{"compound": "GaCdSbTe", "space_group": "R3m", "system": "temperature: 300, grain: 20", "method": "Boltzmann equation in r2SCAN", "average lattice thermal conductivity at 300 K from the Boltzmann transport equation with r2SCAN [W m-1 K-1]": 7.57, "lattice thermal conductivity along the least conductive direction at 300 K (BTE, r2SCAN) [W m-1 K-1]": 6.42, "ratio of maximum to minimum directional lattice thermal conductivity at 300 K from the Boltzmann transport equation with the r2SCAN functional": 1.27, "average frequency-normalised phonon linewidth at 300 K (Boltzmann transport, r2SCAN) [%]": 1.10, "relative coherence contribution to the lattice thermal conductivity at 300 K (BTE, r2SCAN) [%]": 0.50, "r²SCAN κl,avg at T = 300 K and grain size d = 20 nm [W m-1 K-1]": 2.13}